DFT results

[HSE06] (001) monoclinic Ag8 Au2 In1 surface [C2/m], film thickness 6.2 Å: computed energy band gap = 0.00 eV
[TM] (001) tetragonal Ge1 Ti2 surface [I4/mmm], film thickness 14.3 Å: computed energy band gap = 0.00 eV
[HSE06] tetragonal Ge2 V1 [I4/mmm]: computed energy band gap = 0.00 eV
[PBE0@PBE] (010) monoclinic Hf1 O4 Zr1 surface [Pc], film thickness 15.1 Å: computed energy band gap = 6.06 eV
[HISS+SOC] (0001) rhombohedral Al4 Cu1 Ir2 surface [R3̄m], film thickness 13.3 Å: computed energy band gap = 0.00 eV
[PBEsol+DMFT] rhombohedral Fe2 Ru2 V3 [R3̄m]: computed energy band gap = 0.00 eV
[HISS] orthorhombic As2 Ga1 In4 Sb3 [Imm2]: computed energy band gap = 0.37 eV
[HISS] (112̄0) trigonal Cd1 Pb2 Se1 Te2 surface [P3m1], film thickness 8.7 Å: computed energy band gap = 1.70 eV
[HSE06+D3] MgAu2F8 [C2/m]: computed energy band gap = 3.80 eV
[r2SCAN+D3(BJ)] monoclinic Mo1 Se4 Zr1 [Cm] (remark: doubtful: the gap is so narrow that the bands may be crossed or inverted): computed energy band gap = 0.10 eV
[r²SCAN] (001) orthorhombic B2 Nb1 Ni1 surface [Pnma], film thickness 4.1 Å: computed energy band gap = 0.00 eV
[HSE06] tetragonal Al1 Zn1 Zr2 [I4/mmm]: computed energy band gap = 0.00 eV
[PBEsol+SOC] tetragonal Hg2 Po1 Te1 [P4/mmm]: computed energy band gap = 0.00 eV
[r²SCAN] tetragonal Mo1 Pd4 W1 [P4/mmm]: computed energy band gap = 0.00 eV
[MS1] (100) orthorhombic La7 Sr1 surface [Immm], film thickness 9.2 Å: computed energy band gap = 0.00 eV
[OFR2] alpha-quartz GeO₂: computed energy band gap = 3.42 eV [experiment: band gap 6.6 eV (hexagonal, quartz type)]
[HSE06] Cs2SnCl2At2 [I4/mmm], (100) surface, 11.1 Å film: computed energy band gap = 2.68 eV
[r2SCAN+SOC] (100) tetragonal Nb6 Rh1 W1 surface [I4/mmm], film thickness 4.6 Å: computed energy band gap = 0.00 eV
[HSE06] (100) tetragonal Be1 Cd3 Te4 surface [I4̄2m], film thickness 15.7 Å: computed energy band gap = 1.43 eV
[HSE06] α-LiAlO₂: computed energy band gap = 8.34 eV
[HSE06] (101̄1) D019 WIr₃ surface, film thickness 9.7 Å: computed energy band gap = 0.00 eV
[HSE06] Ca4Ag2InGa [R-3m]: computed energy band gap = 0.00 eV
[EV93] trigonal O6 Sb1 Te1 Tl1 [P312]: computed energy band gap = 2.11 eV
[HSE06] cubic Ba2 Ca1 O6 Se1 [Fm3̄m]: computed energy band gap = 4.48 eV
[r²SCAN] Al1 Au2 Zn2, (010)-oriented film, ca. 14 Å thick, in the ordered crystal's own setting: computed energy band gap = 0.00 eV
[HSE06] CaIn2Bi2 [P63/mmc], (0001) surface, 9.2 Å film: computed energy band gap = 0.00 eV
[PBEsol] TiNbNi [Ima2], (010) surface, 12.1 Å film: computed energy band gap = 0.00 eV
[HSE06] Cu2SnP2 [P-3m1], (11-20) surface, 3.8 Å film: computed energy band gap = 0.00 eV
[r2SCAN+D3(BJ)-ATM+SOC] rhombohedral Te2 Zr1 [R3̄m], ultrathin sheet, layer number N = 1: computed energy band gap = 0.00 eV
[HSE06] (311) L12 Ni₃Si surface, film thickness 5.2 Å: computed energy band gap = 0.00 eV [experiment: bulk Ni3Si (Pm-3m): band gap 0 eV (metallic, no gap)]
[PBEsol+DMFT] CdI2-type VBr₂ [P3̄m1], ultrathin sheet, 2 ML (remark: not the ground state): computed energy band gap = 3.10 eV
[HSE06] monoclinic Br6 Ca1 Sn2 [C2/m]: computed energy band gap = 3.09 eV